First-principles data

The recoil ejection of H2O from the surface of reconstructed amorphous SiO<sub>2</sub> with OH, plus 1.4 HCl per nm² (kick along the outward normal to the group H2O as a whole, which has no covalent bonds to the surface and whose O lies 2.30 Å below the highest atom, 1.45 nm² cell at 0 K, one trajectory after a recoil of 1.096 eV) was studied in r2SCAN molecular dynamics (remark: may be off, as the trajectory didn't conserve energy well; a learned potential made the glass), where its H<sub>2</sub>O center-of-mass kinetic energy along the surface normal at 16.3 fs equals 0.97 eV, its H<sub>2</sub>O center-of-mass kinetic energy along the surface normal at 31.3 fs equals 0.93 eV, its H<sub>2</sub>O center-of-mass kinetic energy along the surface normal at 47.8 fs equals 0.84 eV, its H<sub>2</sub>O center-of-mass kinetic energy along the surface normal at 65.09 fs equals 0.70 eV, its H<sub>2</sub>O center-of-mass kinetic energy along the surface normal at 83.91 fs equals 0.56 eV and its H<sub>2</sub>O center-of-mass kinetic energy along the surface normal at 104.91 fs equals 0.45 eV.